We ran vdW-DF-cx on Ti₂N₂O in C2/m and found that its calculated band gap is 0.60 eV.

We ran DD-RSH-CAM on Be₂SSe in I4̄2d and found that its calculated band gap is 4.16 eV.

When La₂Pd₂PBiO₂ in P4mm (under 2.5 GPa pressure) is calculated with DFT-PBEsol, the min. optical phonon freq. at Γ (imag. as negative) is 50.15 1/cm.

When TaNbAu₈ in Cmmm is calculated with DFT-PBEsol (remark: without LO-TO splitting), the maximum zone-center phonon frequency (no LO-TO splitting) is 208 1/cm.

We ran DFT-PBEsol on Hf2Te in I4/mmm (on the lattice of Ti2Te) and found that its (ρλ)_ab is 10.83 10⁻¹⁶ Ω m² and its (ρλ)_c is 7.910 10⁻¹⁶ Ω m².

When YCuSn in P6₃mc is calculated with SevenNet-l3i5 (machine-learned potential), the min. optical phonon freq. at Γ (imag. as negative) is 91.87 1/cm.

When InAl₃N₄ in P3m1 (under 16 GPa pressure) is calculated with GW (G₀W₀@r²SCAN), the calculated minimum direct band gap is 3.067 eV.

When Co₂MnNiB₂ in Fmm2 is calculated with DFT-HSE06, the V/N is 9.2 A^3/atom.

We ran PET-OMat-S (machine-learned potential) on AlNbO₄ in I4̄m2 and found that its bulk modulus B is 170 GPa.

We ran HISS on Mg2Cu3Si in R-3m and found that its calculated band gap is 0.00 eV.

We ran DD-RSH-CAM on MgInAlSe4 in I-4 (+1% biaxial strain in the (110) plane) and found that its calculated band gap is 3.30 eV.

When LaH₂I in R3̄m is calculated with vdW-DF-C09, the min. optical phonon freq. at Γ (imag. as negative) is 36.66 1/cm.

We ran DFT (LDA) on Rb₂KInBr₄ in P2/m and found that its electron effective mass is 0.55 m_e.

When SrLuSb in I4/mmm is calculated with revTPSS (remark: doubtful: it includes the strain energy of another functional's geometry), the ΔE_f is -0.95 eV per atom.

When HfZrRh₂Sb₂ in R3m is calculated with DFT-PBEsol, the hole effective mass (harmonic mean over directions) is 0.407 m_e, the Hill shear modulus is 69.36 GPa, the Young's modulus (Voigt–Reuss–Hill average) is 181.0 GPa, the elastic modulus C11 is 248.6 GPa and the elastic modulus C12 is 108.6 GPa.

We ran DFT-PBEsol on ZnCd₂STe₂ in C222 and found that its min. optical phonon freq. at Γ (imag. as negative) is 24.78 1/cm.